Computed values

Crystal; Symmetry; Case; measured; Theory; Remark; Result
BaSrTc2O6; #123; -; -; HSE06; -; "highest magnetic moment on any atom 1.56 μ_B; μ_0M 0.00 T; magnetic energy difference ΔE = E_other − E_FM (lowest-energy other order) -386 meV per magnetic atom"
Ga2SnVO4; #2; -; -; r²SCAN+U+rVV10; -; "ρ 5.94 g cm⁻³; ΔE vs. competing phases 63 meV/atom; density of states at the Fermi level 0.07 per eV per atom"
TiP3N6; #29; -; -; r²SCAN+rVV10; -; average volume per atom 11.3 Å^3/atom
Ca3AlAs3; #176; -; -; r2SCAN; -; calculated E_g^dir 1.76 eV
GeMoO4; #38; -; -; r2SCAN; -; net magnetization 0.00 μ_B/atom
B2CO; #38; -; -; r2SCAN; -; average volume per atom 7.2 Å^3/atom
BaSrHf2N4; #11; -; -; r2SCAN; -; heat of formation -1.59 eV atom⁻¹
Cs8CrO5(N3)3F (01-1); #1; non-spin-polarized; -; r²SCAN+rVV10; perhaps lowered by a distortion; surface energy γ 0.28 J/m^2
LiCoBr2Cl; #2; -; -; r²SCAN+U; -; net magnetization 0.00 μ_B/atom
AlOsO4; P-1; -; -; HSE06; -; calculated E_g^dir 1.78 eV
Fe3N3H2; #1; -; -; r2SCAN; -; "ρ 4.33 g cm⁻³; E_coh 4.19 eV atom⁻¹"
ScTiNbO6; #59; non-spin-polarized; -; r2SCAN; -; heat of formation -3.31 eV atom⁻¹
W2Al4Si (401); #12; -; -; r2SCAN; -; surface energy γ 2.16 J/m^2
AgScS2; C2; -; -; r2SCAN; -; heat of formation -1.43 eV atom⁻¹
Pt2MnGa; I4/mmm; -; -; r2SCAN; -; average volume per atom 14.6 Å^3/atom
Mn3CoNi4; #12; -; -; r2SCAN; -; heat of formation -0.05 eV atom⁻¹
K2Nb4O11; #2; -; -; r²SCAN, harmonic; -; "frequency of the lowest-lying optic mode at the Brillouin-zone centre (r²SCAN, imaginary taken as negative) -158 1/cm; highest Γ-point phonon frequency without LO-TO splitting (r2SCAN) 854 1/cm; lowest r2SCAN phonon frequency at zone-boundary points q = G/2 (negative if imaginary) -153 1/cm; r2SCAN imaginary soft-mode frequency (most negative value, 0 if none) -158 1/cm; maximum phonon frequency (r2SCAN) 875 1/cm"
Ti3SiO8; #15; -; -; r²SCAN+U; -; "modulus of rigidity (G) 115 GPa; elastic modulus (E) 299 GPa"
hexagonal nickel(II) selenide; #194; -; -; HSE06; -; calculated E_g^dir 1.73 eV
MnFeAs; Cmc21; -; MnFeAs (P4/nmm): ordered moment = 3.6 μB (for Mn, neutron diffraction); r2SCAN; -; "highest magnetic moment on any atom 3.75 μ_B; μ_0M 0.00 T; magnitude of the spin polarisation P at the Fermi energy 0.00 %"
YPt4Al; #123; non-spin-polarized; -; r2SCAN; -; average volume per atom 16.2 Å^3/atom
Th4CoPd14In (112); #12; -; -; r2SCAN; -; surface energy γ 1.58 J/m^2
LiMn2Ga; #123; -; -; r2SCAN; -; "ρ 5.36 g cm⁻³; E_coh 2.83 eV atom⁻¹; density of states at the Fermi level 0.539 per eV per atom"
Cs2MgNbTe4; #121; -; -; r2SCAN; -; compression modulus 17 GPa